Formula & Symmetry & System & Functional & Atomic volume [Å³ per atom] \\
\hline
W$_5$Mo$_3$N$_8$ & C2/m, no. 12 & +2.4% uniaxial strain along [001] & MACE-MPA-0 (machine-learned potential) & 10.1 \\